C2H6 adsorbed on a freestanding MoS2 monolayer with one S vacancy per 16 top-layer S sites (molecularly adsorbed at 0.72 per nm²) was studied in r2SCAN+rVV10, where its d_min(H_ads···Mo_surf), nonbonded equals 3.56 Å, its maximum adsorption-induced C–H bond length change equals 0.002 Å and its largest change in C-C bond length on adsorption equals 0.000 Å.
the gas-phase dissociation AlH(iBu)⁻ → AlH + iBu⁻ was studied in ωB97M-V//ωB97X-D3(BJ) (remark: not checked against measurements), where its energy of dissociation at 0 K equals 2.69 eV.
the gas-phase ligand exchange Mo(CH2CHCH2)Cp(CO)2 + BH3 → MoHCp(CO)2 + BH2CH2CHCH2 was studied in PBE0-D3(BJ)//ωB97X-D3(BJ) (remark: not checked against measurements), where its ΔH of reaction at 298 K equals 126.0 kJ mol⁻¹.
An O atom (bonded to C, and to Hf of the surface) of intact adsorbed hexafluoroacetylacetone (enol) on OH-terminated m-HfO2(-111) (terminal OH: 2.3 nm⁻², bridging OH: 2.3 nm⁻²) (surface coverage 0.76 nm⁻²) was studied in PBEsol ΔSCF on r2SCAN+rVV10 geometries (remark: not checked against measurements; at best metastable, as a reacted form is lower; a bond of the surface opens), where its core-level O 1s binding-energy shift (relative to O bonded to C in gaseous Hhfac) equals -2.11 eV.
the dissociative attachment of a free electron to AsH2Br (gas phase, products AsH2⁻ and Br) was studied in r2SCAN-D4//ωB97X-D3(BJ) (remark: not checked against measurements), where its thermodynamic energy threshold E_thr at 0 K equals 1.46 eV.
the gas-phase dissociation Mo(iPr)F5 → Mo(iPr)F4 + F was studied in ωB97M-V//ωB97X-D3(BJ) (remark: not checked against measurements), where its dissociation energy at 0 K equals 3.26 eV.
Within harmonic transition-state theory on optB88-vdW//rev-vdW-DF2, the reaction SiI3OC(CH3)(CHC(CH3)(O))* → SiI2OC(CH3)(CHC(CH3)(O))* + I* on Si-terminated PtSi(011) (axes b < a < c) (remark: the same calculation in rev-vdW-DF2 missed its lab check on barriers; the barrier may be too low, as DFT didn't follow the whole path) is found to have a base-10 logarithm of the per-site reverse rate constant in s⁻¹ at 300 °C and unit coverages of -0.3 and a log10 of the reactive uptake coefficient per gas-surface collision at T = 300 °C of 0.0.
the reaction Al(acac)(CH3)* → Al(CH3)* + acac* on Ru(0001) (acac: acetylacetonate) was studied in RPBE//rev-vdW-DF2, where its intrinsic activation energy of the surface step, from the adsorbed reactant equals 1.17 eV.
Within transition-state theory on PBE0-D3(BJ), the gas-phase reaction AlHMe2 + NH3 → AlMe2(NH2) + H2 (remark: not checked against measurements; the barrier from the reactants' complex may be much higher) is found to have a log10 of the pseudo-first-order rate coefficient (s⁻¹) at 200 °C under 100 Pa of the co-reactant of 3.1, a log10 of the pseudo-first-order rate coefficient (s⁻¹) at 300 °C under 100 Pa of the co-reactant of 3.1 and a log10 of the pseudo-first-order rate coefficient (s⁻¹) at 400 °C under 100 Pa of the co-reactant of 3.0.
A C atom (in C2H5; bonded to 2 H and C, and to In of the surface) of reacted ZnEt2 (split into C2H5Zn (on O) and C2H5 (on In)) on clean surface of InGaZnO4 in the amorphous phase (surface coverage 0.86 nm⁻²) was studied in r2SCAN ΔSCF on r2SCAN+rVV10 geometries (remark: not checked against measurements; one small patch, and a learned potential made the glass; other products may be lower), where its core-level C 1s binding-energy shift (relative to C bonded to 2 H, C and Zn in gaseous ZnEt2) equals 0.36 eV, its initial-state part of the C 1s shift (relative to C bonded to 2 H, C and Zn in gaseous ZnEt2) equals 1.72 eV and its final-state (screening) part of the C 1s shift (relative to C bonded to 2 H, C and Zn in gaseous ZnEt2) equals -1.36 eV.
Within LAK ΔSCF on r2SCAN geometries, an O atom (neighbours Ga at 1.90 Å (which has 4 O), Zn at 2.02 Å (5 O), Zn at 2.07 Å (4 O), Zn at 2.10 Å (5 O); 3.96 Å from the defect) at an O vacancy (charge 0; the missing O was bonded to 1 In, 1 Ga and 1 Zn; nearest metals Ga at 1.4 Å, Zn at 1.5 Å, In at 2.8 Å, Ga at 3.3 Å and Zn at 3.5 Å) in amorphous In-Ga-Zn-O (In:Ga:Zn = 1:1:4) (remark: not checked against measurements; a learned potential made the glass) is found to have an O 1s core-level shift (CLS) from the mean O binding energy in the pristine film of -0.25 eV.
A missing O atom complexed with P incorporated on the Si sublattice in quartz (SiO2) in P3_221, trigonal (μ_tot(q = 0) = 1 μB, μ_tot(q = -1) = 0 μB, q = -1 in a metastable atomic configuration) was studied in DD-r2SCAN (remark: such barriers missed their lab check, and real ones can be far lower), where its classical e⁻ capture barrier (CCD curve crossing, q_initial = 0) equals 0.13 eV and its Marcus activation energy for electron capture by the defect in charge state 0 equals 0.16 eV.
O bound to the Si vacancy in RuSi in Pm-3m, cubic (O in 1-fold Si coordination) was studied in r2SCAN meta-GGA, where its shortest O-Si interatomic distance equals 1.66 Å, its distance from O to the nearest occupied ideal Si lattice site equals 1.35 Å and its O displacement from the center of the nearest Si vacancy equals 1.6 Å.
the aqueous half-reaction [Ir(NH3)5(H2O)]⁴⁺ + e⁻ ⇌ [Ir(NH3)5(H2O)]³⁺ was studied in PBE0-D3(BJ)/SMD//B3LYP-D4 with no outer waters and a literature proton hydration energy (remark: the same calculation in ωB97M-V/SMD missed its lab check; the method's mean absolute error on like measurements is 0.38 V), where its standard redox potential (vs. SHE) equals 2.79 V.
near-interface oxygen vacancy in a-HfO2/a-Al2O3 (distance to interface 2 = 4.1 Å, in a-HfO2, Hf coordination number 3) was studied in r2SCAN meta-GGA (remark: one site in one model; the glass itself may hold the carrier; the same calculation in HSE06 missed its lab check), where its (+1/0) charge transition level above the a-HfO2 VBM equals 4.07 eV.
Y–O bond cleavage by F⁻ in the yttrium silicate cluster model Y(OH)2(H2O)-OSi(OH)3 in aqueous solution (1 M etchant, 3 extra explicit solvent waters, competing path to the lowest found, bond from metal to incoming group forms first) was studied in ωB97M-V/C-PCM//B3LYP-D4 (remark: this method missed its lab check; the metal has fewer neighbors than in many solids, so may react far more easily than its film; the metal may hold too few waters; ωB97M-V's barriers on metals are below measured ones; forms with a further bridge, which can be much lower, were left out), where its Gibbs free energy barrier at 25 °C (largest rise from the reactants or any preceding minimum) equals 62.2 kJ mol⁻¹.
Within harmonic transition-state theory on r2SCAN+rVV10//rev-vdW-DF2, the reaction Al(EtCp)Cl2* → Al(EtCp)Cl* + Cl* on Al/Ir-terminated IrAl(110) (remark: the same calculation in rev-vdW-DF2 missed its lab check on barriers) is found to have a log10(k_1/s⁻¹), forward step, T = 200 °C of 8.2, a log10(k_1/s⁻¹), forward step, T = 300 °C of 9.0, a log10(k_1/s⁻¹), forward step, T = 400 °C of 9.6, a base-10 logarithm of the per-site reverse rate constant in s⁻¹ at 300 °C and unit coverages of 8.7 and a log10 of the reactive uptake coefficient per gas-surface collision at T = 300 °C of 0.0.
Within r2SCAN with HSE06 band edges, the Al interstitial in sinoite (Si2ON2) (growth conditions chosen to minimise the dopant's formation energy, Al chemical potential -1.27 eV referenced to the element) (remark: a lower state may be missing; an unsure finite-size correction; not checked against measurements) is found to have a defect formation energy at the valence band maximum (q = +3) of -2.88 eV, a defect formation energy at the valence band maximum (q = +2) of -0.73 eV and a defect formation energy at the valence band maximum (q = -3) of 21.56 eV.
Within rev-vdW-DF2, the band of the antisymmetric deformation of CH3 bonded to N (the higher in wavenumber of 2 such; 2 modes per cell) at the reacting site after the step SiMe3(NMe2) → SiMe3* + NMe2* on bare AlN(10-10) (supercell cross-section 0.9 nm²) (remark: the product may have lower forms) is found to have a mean harmonic wavenumber weighted by IR intensity of 1447 cm-1.
a single Mo adatom on Ir-substituted Co(0001) (Ir in 1/4 of the top layer) was studied in RPBE (remark: the same calculation in r2SCAN+rVV10 missed its lab check on metal adatoms; functionals disagree on its spin; the added element's arrangement is assumed), where its adatom binding energy relative to the free atom (negative = bound) equals -3.604 eV.
Interstitial C diffusion in Ti2N in P4_2/mnm, tetragonal (C on the N site with that atom kicked out in the ground state, along the fastest diffusion direction, [001]) was studied in r2SCAN + harmonic transition-state theory (remark: not checked against measurements; the lowest interstitial has a host atom off its site, which may take a high barrier to reach; in the undisturbed crystal it would dissolve less, bind to vacancies much more strongly and perhaps move faster; reaching this path from the most stable site may cost more), where its base-10 logarithm of the diffusivity D (m²/s) at 100 °C equals -18.4, its base-10 logarithm of the diffusivity D (m²/s) at 400 °C equals -13.4, its base-10 logarithm of the diffusivity D (m²/s) at 800 °C equals -11.1, its activation energy for diffusion from the Arrhenius slope at 400 °C equals 0.82 eV and its common logarithm of the diffusion frequency factor D₀ in m²/s at 400 °C equals -7.3.
gaseous Rh(CH3C(O)CHC(CH2)O)(C2H4)2 was studied in ωB97X-D3(BJ), where its net dipole moment equals 1.66 D.
Within B2GP-PLYP-D3(BJ)//ωB97X-D3(BJ), the dissociative attachment of a free electron to GeH3(NH2) (gas phase, products GeH2(NH2)⁻ and H) (remark: not checked against measurements) is found to have a thermodynamic energy threshold E_thr at 0 K of 2.06 eV.
Al3Zr in I4/mmm, tetragonal (tetragonal D0_23, Al excess of 0.2 at.%) was studied in RPBE + dilute-defect thermodynamics (remark: the same calculation in r2SCAN missed its lab check on diffusion in compounds), where its in-plane (⟂ c) effective diffusion activation energy at 300 °C, Al vacancy mechanism, including formation and migration terms equals 2.79 eV, its in-plane (⟂ c) effective diffusion activation energy at 300 °C, Zr vacancy mechanism, including formation and migration terms equals 3.33 eV, its Arrhenius activation energy of D_⊥c for the Zr antisite-vacancy pair at 300 °C, including defect formation and migration equals 6.18 eV, its Q_eff (E_f + E_m) for diffusion via Al interstitials, ⊥ c, 300 °C equals 2.45 eV and its Q_eff (E_f + E_m) for diffusion via Zr interstitials, ⊥ c, 300 °C equals 6.43 eV.
Within HSE06 hybrid DFT, La on Y's site in YAG (Y3Al5O12) in Ia-3d (remark: not converged with the cell's size; less sure for a partly filled d or f shell; a charge may not be stable; the carriers may be the host's own; the host's gap may be too narrow) is found to have an acceptor ionization energy (0/-1) of 6.21 eV and a charge-state transition level (0/-1) under the CBM of 0.09 eV.
Within RPBE//rev-vdW-DF2, the elementary step CHCHCHC* → CCHCHC* + H* at the Al/Ni-terminated (110) surface of NiAl is found to have an intrinsic activation energy of the surface step, from the adsorbed reactant of 0.80 eV.
Within PBEsol at r2SCAN's lattice, Sc incorporated on the Ga sublattice complexed with Mg incorporated on the Ga sublattice in wurtzite GaN in P6_3mc, hexagonal (charge -1, Cs symmetry, local vibrational mode: the highest of 3, in a phonon gap) (remark: its lab check passed, but had no case like this) is found to have a harm. freq. of 369 cm-1.
Within scalar-relativistic Hartree-Fock, a pair of neutral Mg and Os atoms in vacuum (lowest-lying state found, measured from the free-atom dissociation limit) (remark: not checked against measurements) is found to have a two-body interaction energy at 0.25 Å separation of 8635.8 eV, a two-body interaction energy at 0.3 Å separation of 5494.9 eV, a two-body interaction energy at 0.35 Å separation of 3678.8 eV, a two-body interaction energy at 0.4 Å separation of 2564.8 eV, a two-body interaction energy at 0.45 Å separation of 1835.5 eV and a two-body interaction energy at 0.5 Å separation of 1331.6 eV.
the gas-phase silylation NbCl5 + SiHCl3 → Nb(SiCl3)Cl4 + HCl was studied in ωB97X-D3(BJ), where its length of the newly formed Nb–Si bond in the first product equals 2.57 Å, its Mayer bond index for the Nb-Si bond formed in the first product equals 0.92, its charge on Nb in the first product from Hirshfeld population analysis equals 0.61 e, its new H–Cl bond length in the second product equals 1.28 Å and its MBO(H–Cl) for the new bond in the second product equals 0.99.
Within ωB97X-D3(BJ), gaseous Ni(OH)2⁺ (quartet, cation of: dihydroxonickel) is found to have a stockholder (Hirshfeld) charge on Ni of 0.80 e, a Hirshfeld (stockholder) charge on each hydroxo group of 0.10 e, a Hirshfeld N_α − N_β for the Ni atom of 1.83 and an integrated spin density per hydroxyl ligand (Hirshfeld partitioning) of 0.59.
The reaction O-H* + SiMe2(NMe2)2 → O-SiMe2(NMe2)* + HNMe2 (SiMe2(NMe2)2 = bis(dimethylamino)dimethylsilane) on OH-terminated amorphous Ta2O5 (4.7 OH nm⁻²) (simulation cell cross-section 1.27 nm²) was studied in rev-vdW-DF2//r2SCAN+rVV10 (remark: r2SCAN+rVV10 missed its lab check on barriers; a lower path may exist; one patch of a glass that a learned potential made; the saddle may be that of another motion; the slab has a lower form), where its activation barrier from the adsorbed state equals 0.35 eV and its transition-state level, with the zero of energy at the separated reactants equals -0.90 eV.
NiSi2 in Fm-3m was studied in RPBE + defect scattering theory (remark: not checked against measurements; this defect holds the excess only below a site fraction of about 1e-04 at 400 °C; the real crystal may never be dilute in its defects), where its ρ_0 per at.% excess Ni (dilute limit, Si vacancies) equals 35.1 micro-ohm cm.